Within DFT-r2SCAN, the barium lanthanum copper silicide BaLaCu₂Si₂ (space group P-3m1) is found to have an optical reflectivity R at 450 nm of 31 %, an optical reflectivity R at 550 nm of 35 %, an optical reflectivity R at 633 nm of 54 % and an optical reflectivity R at 650 nm of 56 %. Within DFT-r2SCAN, Zr₂CS (zirconium sulfocarbide) (space group R3m) is found to have an optical reflectivity R at 450 nm of 34 %, an optical reflectivity R at 550 nm of 40 %, an optical reflectivity R at 633 nm of 45 % and an optical reflectivity R at 650 nm of 46 %.